Compound & Symmetry & Method & Cell volume per atom [Å³/atom] \\
\hline
orthorhombic Hf2NbAlC4 & Pmmm & PET-OMAD-S (machine-learned potential) & 11.4 \\